{"compound": "C replacing O in the W(110)/m-HfO2(010)/W(110) MIM stack", "system": "mixed Hf/W site (1 Hf, 2 W), 1.4 Å from the electrode's outermost plane at interface 1, 9.4×10¹³ cm⁻²", "method": "DFT (PBEsol)", "remark": "one site in one model; the defect moves or rebonds away from this site; includes a wider rearrangement of the stack; not checked against measurements", "formation energy at the electrode's Fermi level (against graphite and O2 molecules) [eV]": 3.40}
{"compound": "W on Zr's site in a stack of orthorhombic Hf0.5Zr0.5O2 between W(001) electrodes with 6.0 more O per nm²", "system": "2.6 Å from the electrode's outer plane at interface 1, at a site bonded to 7 O, 7.5×10¹³ per cm²", "method": "LAK", "remark": "one site in one model; far spins add noise; not checked against measurements", "formation energy at the electrode's Fermi level (against bcc W and hcp Zr) [eV]": 5.28}